Calculated properties

Formula & Symmetry & System & Method & Remark & Result & experiment \\
\hline
scandium aluminum nitride Sc₃AlN & No. 221 & fixed Sc₃InN cell & PBEsol & - & total density of states (TDOS) at EF 0.490 states/eV per atom; Voigt–Reuss–Hill shear modulus 85.17 GPa; VRH Young's modulus 200.4 GPa; C11 218.0 GPa; C12 45.71 GPa; C44 84.51 GPa & unstrained Sc3AlN (cubic, Pm-3m): Young's modulus = 249 GPa \\
TiAl & P-6m2 & -2% biaxial strain in the (0001) plane & r²SCAN & - & D(E) averaged from about 0.2 eV below to about 0.2 eV above EF 0.993 states/eV per atom; ⟨vF⟩ 3.447 10⁵ m/s & - \\
w-BN & P63mc & +0.5% uniaxial strain along [0001] & PBEsol & - & elastic strain energy 0.456 meV/atom; uniaxial tensile stress (negative in compression) 5.127 GPa & - \\
rock-salt ZrS & Fm-3m & - & revPBE & - & D(E) averaged from about 0.2 eV below to about 0.2 eV above EF 0.671 states/eV per atom; ⟨vF⟩ 7.791 10⁵ m/s & - \\
GaP & Pa-3 & - & PBEsol & - & Voigt–Reuss–Hill shear modulus 58.27 GPa; VRH Young's modulus 141.1 GPa; C11 156.8 GPa; C12 43.76 GPa; C44 59.47 GPa & GaP (F-43m): shear modulus = 56.5 GPa, Young's modulus = 139 GPa (polycrystal, 298 K) \\
MgSSe₂Sn₂ & No. 164 & - & PBE & - & mean atomic volume 24.8 Å³/atom & - \\
Ag₂Ba₂CTe & No. 187 & - & PW91 & doubtful: it includes the strain energy of another functional's geometry & heat of formation -0.06 eV per atom & - \\
Al₃BiSb₂ & No. 119 & - & PBE & - & calculated direct band gap 0.615 eV & - \\